First-principles data

r²SCAN-D4//ωB97X-D3(BJ) predicts that gaseous MoOCl(OH) (name: chloro(hydroxo)oxomolybdenum) (remark: not checked against measurements) has a first vertical ionization energy of 8.70 eV, an adiabatic ionization energy (AIE) of 8.41 eV, a vertical EA of 1.25 eV, an adiabatic electron affinity of 1.49 eV and an anion VDE of 1.61 eV.
transition-state theory on r²SCAN+rVV10 gives the reaction O-H* + Hf(OiPr)4 → O-Hf(OiPr)3* + iPrOH (Hf(OiPr)4 = tetraisopropoxohafnium) at a full inhibitor layer of (dimethylamino)trimethylsilane (bound by SiMe3(NMe2) + H* → SiC3H9* + C2H7N; 2.8 per nm²), less one molecule per cell, on OH-terminated amorphous SiO2 (4.1 OH nm⁻²) (1.45 nm² cell, gas at 10 Pa) (remark: not checked against measurements; one patch of a glass that a learned potential made; the slab has a lower form; with estimated vibrations) an Arrhenius activation energy for desorption of the gaseous product at 250 °C of 0.96 eV, a log10(A_des / s⁻¹) for the gaseous product at 250 °C of 17.6 and a log10 of the first-order rate constant for desorption of the gaseous product in s⁻¹ at 250 °C of 8.4.
r²SCAN molecular dynamics gives the recoil ejection of SiH3 from the surface of Si(111), with one H on each top Si atom, then modified (added H: 6.9 per nm²) (kick along the outward normal to the group SiH3 as a whole, which has 1 Si-Si bond to the surface and whose Si lies 0.68 Å below the highest atom, 1.15 nm² cell at 0 K, one trajectory after a recoil of 3.853 eV) an attractive force drawing SiH3 back to the surface after 12.41 fs of 2.03 eV/Å, an attractive force drawing SiH3 back to the surface after 24.79 fs of 1.90 eV/Å, an attractive force drawing SiH3 back to the surface after 40.15 fs of 1.60 eV/Å, an attractive force drawing SiH3 back to the surface after 59.95 fs of 0.86 eV/Å and an attractive force drawing SiH3 back to the surface after 88.55 fs of 0.38 eV/Å.
r²SCAN+rVV10 on rescaled rev-vdW-DF2 geometries predicts that one B-for-Al substitution 5.4 Å deep in Al3Ti(110) with Al termination (remark: the same calculation in rev-vdW-DF2 missed its lab check on pure metals) has a substitutional incorporation energy (B source: gaseous BH3 minus 3/2 H2, Al sink: crystalline Al) of 1.11 eV.
HSE06 ΔSCF on r²SCAN geometries gives a Ga atom (neighbours O at 1.83, 1.83 and 1.87 Å; H at 1.61 Å; nearest metal Zn at 2.89 Å; 1.61 Å from the defect) at interstitial H (charge -1; as H on metal; nearest metals Ga at 1.6 Å, Zn at 2.0 Å, Zn at 2.8 Å, Zn at 2.9 Å and Zn at 3.1 Å) in amorphous Ga-Zn oxide (Ga:Zn = 1:5) (remark: not checked against measurements; a learned potential made the glass; usually not the lowest form at this charge; includes a lasting rearrangement of the glass; without the cell's charged background, about 0.2 eV higher per unit of positive charge) a Ga 2p binding energy relative to the average for gallium in the defect-free film of -0.33 eV.
r²SCAN predicts that Mg/Hf co-doped rocksalt GaN with 25% Mg and 25% Hf on the cation sites (stress-free, one quasi-random Ga24Mg12Hf12N48 cell) (remark: not checked against measurements) has an a of 4.358 Å.
GGA-PBEsol gives rutile-phase TiO2 ((100) film clamped to the lattice of MoO2, space group C2) (remark: not checked against measurements) a lowest Γ-point optical phonon frequency (24-atom cell, no LO-TO splitting) of 46 cm^-1 and a highest zone-centre optical phonon frequency in the 24-atom cell without LO-TO splitting of 798 cm^-1.
PBE0-D3(BJ) gives gaseous Fe(mmp)3 (mmp: 1-methoxy-2-methyl-2-propoxo) a molecular dipole moment of 1.48 D, an energy of the highest occupied molecular orbital of -6.29 eV, a calculated E_LUMO − E_HOMO of 4.69 eV, a vibrational zero-point energy of 1254.9 kJ/mol, a S°(298 K) of 765 J/(mol K) and a harmonic ν̃ of the most intense IR band of 1212 cm^-1.